DFT results

LiAuP2 [C2/m] by optB88-vdW → volume 19 Å³/atom
Ti3ZnAl2 [P4/mmm] by HSE12 → density of states within about 0.2 eV of the Fermi level 0.439 states/eV per atom
trigonal AlCuAu [P3m1] by r2SCAN → resistivity times mean free path, ρλ (in the basal plane) 9.551 10⁻¹⁶ Ω m², resistivity times mean free path, ρλ (along c) 10.13 10⁻¹⁶ Ω m²
stannite ZnCu2SiTe4 [I-42m] by GW (G0W0@HSE06) → calculated smallest direct gap 1.203 eV; vs experimental value: band gap 1.47 eV (tetragonal)
cubic FeNbP [F-43m], at the lattice parameters of NbFeAs by PBEsol → largest spin moment on one atom 0.000 μB
cubic LiNa2Sb [Fm-3m] by PBEsol → highest zone-centre vibration of the computed cell 218.4 cm⁻¹
orthorhombic PbGeSiN4 [Imma] by PET-OMat-S (machine-learned potential) → volume 11 Å³/atom
orthorhombic Ga3AlN4 [Pmm2] by r2SCAN → lowest optical phonon at the zone centre (negative if imaginary) 152.8 cm⁻¹, mean electronic relative permittivity 5.121, long-wavelength refractive index (mean over directions) 2.263
cubic Ba4PoTe3 [Pm-3m] by PBEsol → energy of formation -1.7 eV/atom
AlB2As3 [Imm2] by DSH → calculated smallest direct gap 1.531 eV
rhombohedral SnGeSSe [R3m] by PBEsol (remark: doubtful: it relaxed to a cell whose proportions differ from the given one's by over 8%) → lowest optical phonon at the zone centre (negative if imaginary) 61.14 cm⁻¹
monoclinic PoCl [C2/m] by r2SCAN+D3(BJ) → mean electron mass 0.24 m_e
cubic Mg4Te3Se [P-43m] by PBEsol → shear modulus (Hill average) 12.33 GPa, Young's modulus (Hill average) 33.46 GPa, highest zone-centre vibration of the computed cell 288.1 cm⁻¹, energy of mixing from MgTe and MgSe in the F-43m structure 12.11 meV/atom, Poisson's ratio (Hill average) 0.357, longitudinal speed of sound in a polycrystal 3.875 km/s
orthorhombic HfSc2N2 [Immm] by PET-OMat-S (machine-learned potential) → highest zone-centre vibration of the computed cell 517.6 cm⁻¹
InGa3P2Sb2 [P-4m2], -1% biaxial strain in the (001) plane by HSE06 → strain normal to the (001) plane 0.901 %
monoclinic Hf3S5Se [Cm] by HSE06+D3(BJ) (remark: without LO-TO splitting) → top optical phonon 341 cm-1
tetragonal WTa3Hf4Si4 [I-42m] by PET-OMat-S (machine-learned potential) → elastic Debye temperature 284.3 K
pyrite-type ZnS2 by PBEsol → volume 17 Å³/atom
rhombohedral Al5P3NSb [R3m] by PBEsol → lowest optical phonon at the zone centre (negative if imaginary) 44.52 cm⁻¹
orthorhombic AgHSe [Aem2], +3% biaxial strain in (100), no Poisson relaxation by r2SCAN+D3(BJ) → mean distance to the nearest neighbour 1.818 Å, shortest distance from H to its first shell of neighbours 1.471 Å, longest distance from H to its first shell of neighbours 1.471 Å
hexagonal Al3NiTa2 [P63/mmc], at a pressure of 20 GPa by r2SCAN+rVV10 → volume 13 Å³/atom
Hf2S [P63/mmc], +2.4% uniaxial strain along [11-20], other dimensions held by PBEsol → lowest optical phonon at the zone centre (negative if imaginary) 73.91 cm⁻¹
tetragonal Zn4Zr4CdMg3 [I4mm] by LDA (remark: doubtful: it includes the strain energy of another functional's geometry) → energy of mixing from MgZrZn and CdZrZn in the P4/nmm structure -21.56 meV/atom
tetragonal ScCaSb [I4/mmm] by r2SCAN → volume 28 Å³/atom
La2Ni3Sn [P-6m2] by PBEsol → lowest optical phonon at the zone centre (negative if imaginary) 37.40 cm⁻¹
orthorhombic MgGe2O5 [Cmcm] by rigid-ion Morse (force field) → volume 11 Å³/atom
rocksalt ZnSe by rMGGAC → density of states within about 0.2 eV of the Fermi level 0.205 states/eV per atom, mean Fermi velocity 3.605 10⁵ m/s
monoclinic Zn5Al3P4 [Cm] by r2SCAN → density of states within about 0.4 eV of the Fermi level 0.327 states/eV per atom, highest zone-centre vibration of the computed cell 432.6 cm⁻¹
rhombohedral Zn7S4Se3 [R3m] by r2SCAN → lowest optical phonon at the zone centre (negative if imaginary) 32.41 cm⁻¹, mean lattice thermal conductivity at 300 K 13.82 W/(m K), lattice thermal conductivity across the c axis at 300 K 15.06 W/(m K), lattice thermal conductivity along the c axis at 300 K 11.35 W/(m K), mean lattice thermal conductivity at 300 K with a single isotope of each element 14.39 W/(m K)
ZnPSe [Pmn21] by PBEsol (remark: without LO-TO splitting) → top optical phonon 406 cm-1
Li9NTe3 [Pm-3m] by PET-OMat-S (machine-learned potential) → shear modulus (Hill average) 22.62 GPa, Young's modulus (Hill average) 54.88 GPa, elastic constant C11 55.52 GPa, elastic constant C12 20.11 GPa, elastic constant C44 26.64 GPa, Poisson's ratio (Hill average) 0.213
trigonal Pd9V2Ta [P-3m1] by PBEsol → net moment 0.3 μB/atom